Simulation summary

TaTiSi$_{2}$ (#166) by BLYP -> calculated band gap E$_{g}$ 0.00 eV
SrIr$_{2}$SnSb (100) surface (#129), 8.8 Å thick layer by r2SCAN+SOC -> near-Fermi-level density of states (DOS, window half-width ≈ 0.2 eV) 0.502 states/eV per atom
NaSrLaF$_{6}$ (#143) by BEEF-vdW (remark: doubtful: it includes the strain energy of another functional's geometry) -> E$_{form}$ -3.93 eV/atom
Ta$_{5}$W$_{2}$VC$_{8}$ (#8), neutral C vacancy (Vac$_\text{C}$) (next to 2 Ta, 2 V and 2 W), periodic cell with 48 atoms by HSE06 hybrid DFT -> near-Fermi-level density of states (DOS, window half-width ≈ 0.4 eV) 0.297 states/eV per atom
La$_{3}$SnSb$_{2}$ (100) surface (#71), 9.0 Å thick layer by DFT (PBEsol) -> near-Fermi-level density of states (DOS, window half-width ≈ 0.2 eV) 0.359 states/eV per atom
ordered Hg$_{0.25}$Zn$_{0.75}$S$_{0.25}$Te$_{0.75}$ (#156) by DFT (PBEsol) -> atomic volume 27.2 Å3/atom
YScInN$_{3}$ (#129), neutral N vacancy (V$_\text{N}$) (next to 1 In and 5 Y), periodic cell with 48 atoms by HSE06 hybrid DFT -> calculated highest occupied to lowest unoccupied eigenvalue gap 0.000 eV
CsCdInP$_{2}$ (#12), P-site Si (Si$_\text{P}$) (3-fold site), 1-in-12 replacement by MACE-MPA-0 (machine-learned potential) -> energy of substitution 1.33 eV
NaAgTl$_{2}$F$_{6}$ (#146), Tl-site Si (Si$_\text{Tl}$) (6-fold site), 1-in-6 replacement by r2SCAN meta-GGA -> total spin moment per cell 1 μB, largest on-site spin moment 0.265 μB
ZnSiPAs (#24), P-site Ge (Ge$_\text{P}$), 1-in-8 replacement by r2SCAN meta-GGA -> a-axis length 5.460 Å, lattice constant b 5.526 Å, lattice parameter c 10.79 Å, ⟨d⟩ from the doped site to its 4 NNs 2.406 Å, relative change in volume per atom 0.963 %
In$_{7}$As$_{5}$Sb$_{2}$ (#8), As-site Ge (Ge$_\text{As}$) (site 1 of 5), 1-in-15 replacement by DFT-LDA (remark: doubtful: it includes the strain energy of another functional's geometry) -> energy of substitution 1.02 eV
Cd$_{2}$HgSSe$_{2}$ (010) surface (#36), 3.7 Å thick layer by sX-LDA -> calculated band gap E$_{g}$ 2.11 eV
Hf4SnSe8Te2 (P3m1), As substituting for Te (site 1 of 2), 1 in 6 by HSE06+D3(BJ) -> energy of substitution 1.21 eV
TiCoSi4 (R-3m), Ge substituting for Si (6-fold site), 1 in 16 by r2SCAN meta-GGA -> a-axis length 3.634 Å, lattice parameter c 22.92 Å, ⟨d⟩ from the doped site to its 6 NNs 2.420 Å, relative change in volume per atom 0.817 %
Pb7S3Se4 (C2/m) by DFT (PBEsol) -> wavenumber of the lowest-lying optical phonon at the Brillouin zone centre (negative if imaginary) 32.92 1/cm
Ca2NiZn7 (C222), Ag substituting for Zn (site 2 of 5), 1 in 21 by r2SCAN meta-GGA -> a-axis length 5.734 Å, lattice constant b 5.789 Å, lattice parameter c 10.83 Å, ⟨d⟩ from the doped site to its 4 NNs 2.607 Å, relative change in volume per atom 0.744 %